{"compound": "yttrium aluminum nitride Y6Al2N", "space_group": "Fm-3m, no. 225", "method": "DFT (LDA)", "remark": "doubtful: the average over energy may be far from the value at the Fermi level itself, and can even change the other way", "density of states within about 0.2 eV of the Fermi level [states/eV per atom]": 0.735}
{"compound": "trigonal BaSi2", "space_group": "P-3m1, no. 164", "method": "rMS-RPBEl", "density of states within about 0.2 eV of the Fermi level [states/eV per atom]": 0.271, "mean Fermi velocity [10⁵ m/s]": 5.627}
{"compound": "V-Pd compound VPd3", "space_group": "Pm-3m, no. 221", "system": "ε_biax = +0.8% in the (111) plane", "method": "r2SCAN+rVV10", "remark": "not the ground state", "density of states within about 0.2 eV of the Fermi level [states/eV per atom]": 1.212, "mean Fermi velocity [10⁵ m/s]": 2.385, "spin polarisation near the Fermi level [%]": 78.72, "largest spin moment on one atom [μB]": 1.652}
{"compound": "Sc2ZrN3", "space_group": "Immm", "method": "HSE12s", "density of states within about 0.2 eV of the Fermi level [states/eV per atom]": 0.158, "shear modulus (Hill average) [GPa]": 187.2, "Young's modulus (Hill average) [GPa]": 447.3, "Poisson's ratio (Hill average)": 0.195, "longitudinal speed of sound in a polycrystal [km/s]": 9.547, "transverse speed of sound in a polycrystal [km/s]": 5.879}